Simulation summary

We ran RPA@PBEsol//r2SCAN+rVV10 on HfCl4 adsorbed on Si-CH3-terminated a-SiO2 (4.1 Si-CH3 nm⁻²) (coverage 0.69 per nm², intact) (remark: not checked against measurements; one small patch, and a learned potential made the glass; at best metastable, as a reacted form is lower in r2SCAN+rVV10) and found that its adsorption energy, negative when adsorption is favourable is -0.75 eV.
When SiMe3(NMe2) adsorbed on hydroxylated monoclinic HfO2(-111), with 2.3 terminal OH and 2.3 bridging OH per nm² (coverage 0.76 per nm², intact) is calculated with ωB97M-V//r2SCAN+rVV10 (remark: not checked against measurements), the adsorption energy, negative when adsorption is favourable is -1.33 eV.
We ran RPBE-D3//r2SCAN+rVV10 on atomic H adsorbed on a-Al2O3 with 7.2 OH nm⁻² (coverage 0.90 per nm²) (remark: not checked against measurements; a self-trapped state could be lower; one small patch, and a learned potential made the glass; the surface is metastable, as it has a lower form; a bond of the surface opens) and found that its adsorption energy, negative when adsorption is favourable is -0.20 eV and its adsorption energy relative to ½ H2 is 2.09 eV.
When MoO2Cl* on O-precovered Mo(110), 8.0 O nm⁻² (1.12 nm² cell) is calculated with RPBE//rev-vdW-DF2 (remark: the same calculation in rev-vdW-DF2 missed its lab check on clean surfaces; the layer rearranges into a higher form than its reference, and a lower one may exist), the surface binding energy of the adsorbate, Eb (negative if bound) is -2.55 eV.
When H2O adsorbed on bare Si(111), with adatoms and rest atoms (2×2) (coverage 0.65 per nm², intact) is calculated with ωB97M-V//r2SCAN+rVV10 (remark: the same calculation in r2SCAN+rVV10 missed its lab check), the adsorption energy, negative when adsorption is favourable is -0.37 eV.